| Compound | System | Functional | Remark | Result |
|---|---|---|---|---|
| the reaction Ru(tmm)(CO)* → Ru(tmm)* + CO* on Ru(0001) | tmm: trimethylenemethane | rev-vdW-DF2 | - | Ru-C distance in the transition state (breaking bond) 2.69 Å; magnitude of the transition state's imaginary frequency (rigid slab) 114 cm-1; net Bader charge on the adsorbate in the transition state -0.74 e; zero-point correction to the forward barrier 0.02 eV |
| H3PO4-facilitated water attack on cluster-modeled SiO2 (Si(OSiH3)2F-OSiH3) with Si-O bond rupture in an aqueous medium | plus 3 explicit H2O, etchant conc. 1 M, proceeding associatively | PBE0-D3(BJ)/SMD//B3LYP-D4 | this method missed its lab check; in ωB97M-V/SMD it lies below a neighboring minimum, so is no barrier from that side | Gibbs energy of the second transition state relative to the separated reactants (H transfer, 25 °C) 52.6 kJ/mol; Gibbs energy of the third transition state relative to the separated reactants (H transfer, 25 °C) 53.8 kJ/mol; Gibbs energy of the fourth transition state relative to the separated reactants (Si-O breaks, 25 °C) 57.6 kJ/mol |
| parallel bilayer of boron phosphide on WS2 in AbA Bc stacking | stacking written from the bottom layer up, anion sites capitalized, lattice mismatch fully accommodated by strain | rev-vdW-DF2 | not checked against measurements | calculated band gap 0.9 eV |
| initially clean Si(100)-p(2×2) with buckled dimers after adsorption of 5.1 F atoms per nm² | removal of one surface atom as SiF4(g), 1.18 nm² supercell | r2SCAN+rVV10 | not checked against measurements; an upper bound | removal energy (at the easiest site found, with any ligands taken from the surface) 4.21 eV |